First-principles data

At the MS-PBEl level, the (11-20) surface of Al4P3As (space group P3m1) (5.8 Å film) shows a conduction band minimum below the vacuum level of 4.3 eV.
According to r²SCAN+D3(BJ), a sheet of Zr4S7Se (space group Cm) (1 layer) has a conduction band minimum below the vacuum level of 5.3 eV.
At the HSE06 level, a SrMgH₄(0 1 0) slab (space group Cmc2₁, orthorhombic) (19.9 Å thick layer) shows a conduction band minimum below the vacuum level of 1.7 eV.
According to HSE06, a neutral Pd-on-Fe antisite in a sheet of FePd₂O₆ (36-atom simulation cell) (remark: doubtful: the run may have ended in a false, metastable or unconverged electronic or spin state) has a conduction band minimum below the vacuum level of 6.4 eV.
At the PBEsol level, an InAlPAs(0 1 0) slab (space group Cm, monoclinic) (8.2 Å thick layer) shows a conduction band minimum below the vacuum level of 4.1 eV.
According to r2SCAN, a ScBN₂(112̄0) slab (space group P3m1, trigonal) (9.1 Å thick layer) has a conduction band minimum below the vacuum level of 1.3 eV.
At the r2SCAN level, a Bi₃SbTe₆(0 1 0) slab (space group P2₁/m, monoclinic) (8.6 Å thick layer) shows a conduction band minimum below the vacuum level of 4.0 eV.
At the HISS level, a neutral Co vacancy in a sheet of CoAlCl₆ (32-atom simulation cell) shows a conduction band minimum below the vacuum level of 8.0 eV.
At the PBEsol level, the (100) surface of Ti3Pt3Ge2Si (space group Imm2) (8.3 Å film) shows a conduction band minimum below the vacuum level of 4.2 eV.
At the HISS level, a BaScAuS₃(0 1 0) slab (space group P2₁/m, monoclinic) (5.9 Å thick layer) shows a conduction band minimum below the vacuum level of 2.9 eV.
According to HSE03+SOC, an In₂SnS(1 1 0) slab (space group I4̄2d, tetragonal) (6.6 Å thick layer) has a conduction band minimum below the vacuum level of 4.0 eV.
At the HISS+SOC level, the (001) surface of RbTlAu2I4 (space group I222) (4.3 Å film) shows a conduction band minimum below the vacuum level of 2.7 eV.
According to HSE06, Sc substituting for Y in a sheet of Y₂CI₂ (1 out of 14) has a conduction band minimum below the vacuum level of 4.4 eV.
At the HSE06 level, a MgZn₂WN₄(1 0 0) slab (space group I4̄2m, tetragonal) (11.7 Å thick layer) shows a conduction band minimum below the vacuum level of 5.2 eV.
At the LDA level, a Sr₂Sn₃O₈(1 1 0) slab (space group C2/m, monoclinic) (16.7 Å thick layer) shows a conduction band minimum below the vacuum level of 3.5 eV.
At the r2SCAN level, a Cs₂SrSn₂Se₄(0 1 0) slab (space group C2/m, monoclinic) (4.2 Å thick layer) (remark: doubtful: the cells may differ in a second way, such as a distortion that only some of them made, so their differences needn't come from the stated change) shows a conduction band minimum below the vacuum level of 2.9 eV.
At the HISS level, the (11-20) surface of Ga3BN3P (space group P3m1) (6.4 Å film) shows a conduction band minimum below the vacuum level of 3.3 eV.
According to r²SCAN+D4, an In₅P₂As₃(1 0 0) slab (space group I4̄m2, tetragonal) (8.5 Å thick layer) has a conduction band minimum below the vacuum level of 3.9 eV.
At the LDA level, the (100) surface of K2HOBr (space group P21/m) (12.6 Å film) shows a conduction band minimum below the vacuum level of 1.5 eV.
According to HSE06, a 2D slab of Ca₂MnBr₆ has a conduction band minimum below the vacuum level of 2.9 eV.
According to r2SCAN, an YAuO₂(112̄0) slab (space group R3̄m, rhombohedral) (12.4 Å thick layer) has a conduction band minimum below the vacuum level of 1.7 eV.
At the mTASK level, a mercury(II) selenide(1 0 0) slab (space group Pmn2₁, orthorhombic) (15.8 Å thick layer) shows a conduction band minimum below the vacuum level of 4.1 eV.
According to HSE12s, a Ga₂SSe₂(0 1 0) slab (space group Cm, monoclinic) (9.4 Å thick layer) has a conduction band minimum below the vacuum level of 3.6 eV.
At the HSE06 level, the (001) surface of AuInTe2 (space group I-42m) (20.7 Å film) (remark: doubtful: the cell may not be fully relaxed) shows a conduction band minimum below the vacuum level of 4.0 eV.
According to HSE06, a Cu₂AlBSe₄(1 0 0) slab (space group I4̄, tetragonal) (10.8 Å thick layer) has a conduction band minimum below the vacuum level of 5.0 eV.
At the r2SCAN level, a 2D slab of Hf₂Sn₂PtSe₁₀ (space group Cm, monoclinic) (2 layers thick) shows a conduction band minimum below the vacuum level of 4.9 eV.
At the HSE03 level, a RbBa₂TaO₅(1 0 0) slab (space group Immm, orthorhombic) (8.1 Å thick layer) shows a conduction band minimum below the vacuum level of 0.9 eV.
According to PBEsol, the (010) surface of Hg3STe2 (space group Imm2) (13.4 Å film) has a conduction band minimum below the vacuum level of 4.7 eV.
According to LDA, a sheet of ScBr2I (space group C2/m) (2 layers) has a conduction band minimum below the vacuum level of 4.3 eV.
According to r2SCAN, a RbSrCl₂Br(1 0 1) slab (space group P4/mbm, tetragonal) (4.7 Å thick layer) has a conduction band minimum below the vacuum level of 2.1 eV.
According to HSEsol, a neutral Se vacancy (next to 1 Sn and 2 Ti) in a sheet of ZrTi₂SnSe₈ (24-atom simulation cell) (remark: doubtful) has a conduction band minimum below the vacuum level of 5.1 eV.
At the r²SCAN+D3(BJ) level, a 2D slab of LaOAt (space group P4/nmm, tetragonal) (1-layer) shows a conduction band minimum below the vacuum level of 2.7 eV.